Calculated properties

Compound & Space group & System & Method & Remark & Result \\
\hline
Zr2Sn & Pnma & (210) surface & DFT (r2SCAN) & - & work function φ 4.16 eV \\
Sc$_{2}$NiIr & Fm$\bar{3}$m & neutral Ni vacancy (VNi) & DFT (r2SCAN) & - & total magnetic moment change ΔM upon vacancy formation 0.00 Bohr magnetons \\
Mn$_{2}$Cu$_{2}$In$_{3}$ & Pnma & (101) facet & DFT (r2SCAN) & - & work function φ 4.30 eV \\
YZr$_{5}$N$_{8}$ & Pmn2$_{1}$ & neutral N vacancy (VN), N-rich conditions & DFT (r2SCAN) & - & E$_{form}$ -2.72 eV \\
Sc3Zr5Ga2C5Br & R3m & - & DFT (r2SCAN) & - & cell volume per atom 16.0 Å^3/atom \\
Ce2ThO6 & Immm & - & DFT (r2SCAN) & - & bulk modulus K 193 GPa \\
Ni2Hf7O12 & I-4m2 & - & DFT (r2SCAN) & - & rigidity modulus 77 GPa; Young's modulus 204 GPa \\
GdAl$_{31}$O$_{48}$ & P1 & - & DFT (r2SCAN) & - & computed electronic band gap 5.79 eV \\
InGeSiSb & Cc & - & DFT (r2SCAN) & - & cell volume per atom 27.5 Å^3/atom \\
LiAsTeO$_{6}$ & P312 & - & DFT (r2SCAN) & - & cell volume per atom 11.2 Å^3/atom \\
SrHo$_{2}$Te$_{4}$ & Pnma & - & r2SCAN+rVV10 & - & ΔE$_{f}$ -1.77 eV/atom \\
Au3VTe4 & P-43m & (211) surface & r2SCAN+rVV10 & may be polar & surface energy γ 0.51 J/m2 \\
KNbTe$_{2}$ & P6$_{3}$/mmc & elements: metals & r2SCAN+rVV10 & - & minimum anti-site pair energy 4.11 eV \\
NdAl3C3 & R3m & - & r2SCAN+rVV10 & - & cell volume per atom 13.2 Å^3/atom \\
Y$_{2}$AlVO$_{6}$ & P2$_{1}$/c & - & DFT (r2SCAN) & - & rigidity modulus 104 GPa; Young's modulus 267 GPa \\
Sr$_{4}$Cd$_{2}$As$_{2}$Se$_{3}$ & P6$_{3}$/mmc & (10$\bar{1}$8) facet & r2SCAN+rVV10 & - & surface energy γ 0.77 J/m2 \\